Q: What does r2SCAN+rVV10 give for BaSr<sub>2</sub>Cl<sub>6</sub> in Immm, orthorhombic?
A: The formation energy from the elements is -2.95 eV/atom.

Q: What does r2SCAN meta-GGA give for Ca<sub>3</sub>Mg in P4/mmm, tetragonal?
A: The formation energy from the elements is -0.03 eV/atom.

Q: What does r2SCAN meta-GGA give for Eu<sub>2</sub>BeSi<sub>3</sub> in P6/mmm, hexagonal?
A: The formation energy from the elements is -0.58 eV/atom.

Task: estimate the r2SCAN+U result for NiCrF<sub>4</sub> in Cmmm, orthorhombic.
Answer: formation energy from the elements -2.46 eV/atom

Task: estimate the r2SCAN+U result for K2VBr2Cl4 in I4/m.
Answer: formation energy from the elements -1.61 eV/atom

Q: What does HSEsol give for NaAgSnTe<sub>2</sub> in P4/nmm, tetragonal?
A: The formation energy from the elements is -0.49 eV/atom.

Task: estimate the r2SCAN+rVV10 result for NiV<sub>2</sub>Br<sub>6</sub> in P2/m, monoclinic.
Answer: formation energy from the elements -1.05 eV/atom

Task: estimate the GGA-PBE result for Al3Pt2Sm in P6/mmm, hexagonal.
Answer: formation energy from the elements -0.99 eV/atom